| formula | space group | functional | energy of formation [eV per atom] |
|---|---|---|---|
| hexagonal Zr4GaC3 | P63/mmc, no. 194 | r²SCAN | -0.94 |